hydroxylated m-ZrO2(-111) with 4.5 bridging OH/nm², reaction MoOCl4 → MoOCl3* + Cl*, surface cell area 1.33 nm², p = 10 Pa by transition-state theory on rev-vdW-DF2//r2SCAN+rVV10 (remark: this method missed its lab check on sticking probabilities; includes a rearrangement of the surface; with estimated vibrations) -> log10 of the first-order rate constant for reaction of the adsorbed species, in s⁻¹, at 250 °C 6.2
clean W(110), reaction [C2H3O2]* + AlMe2(OiPr) → Me* + [C2H3O2]AlMe(OiPr)* (AlMe2(OiPr) = isopropoxodimethylaluminium) at a full inhibitor layer of acetic acid (bound by AcOH → C2H3O2* + ½ H2; 7.4 per nm²), less one molecule per cell,, surface cell area 1.48 nm², p = 10 Pa by transition-state theory on rev-vdW-DF2//r2SCAN+rVV10 (remark: not checked against measurements; with estimated vibrations) -> log10 of the first-order rate constant for reaction of the adsorbed species, in s⁻¹, at 250 °C -11.3
methylated amorphous SiO2 (a model of SiOCH), with 2.8 Si-CH3 and 1.4 OH per nm², reaction [C5H9O2]* + Ru(tmm)(CO)3 → [C5H9O2]Ru(tmm)(CO)2* + CO (Ru(tmm)(CO)3 = tricarbonyl(trimethylenemethane)ruthenium) at a full inhibitor layer of pivalic acid (bound by tBuCOOH + OH* → C5H9O2* + H2O; 0.7 per nm²), 1.45 nm² cell, gas at 10 Pa by transition-state theory on optB88-vdW//r2SCAN+rVV10 (remark: not checked against measurements; an unconfirmed saddle; one patch of a glass that a learned potential made; the slab may have a lower form; with estimated vibrations) -> log10 of the first-order rate constant for reaction of the adsorbed species, in s⁻¹, at 250 °C -6.2
a-Si3N4 surface bearing 4.3 NH2 groups and 4.3 NH groups per nm², reaction N-H* + Mo(MeCp)(CO)2(NO) → N-Mo(CO)2(NO)* + MeCpH (Mo(MeCp)(CO)2(NO) = dicarbonyl(methylcyclopentadienyl)(nitrosyl)molybdenum) at a full inhibitor layer of acetylacetone (enol) (bound by Hacac + NH2* → C5H7O2* + NH3; 3.4 per nm²), surface cell area 1.16 nm², p = 10 Pa by transition-state theory on rev-vdW-DF2//r2SCAN+rVV10 (remark: not checked against measurements; from a constrained structure, not a true saddle; its edge-sharing tetrahedra may be unusually reactive; one patch of a glass that a learned potential made; the slab has a lower form; with estimated vibrations) -> log10 of the first-order rate constant for reaction of the adsorbed species, in s⁻¹, at 250 °C -43.7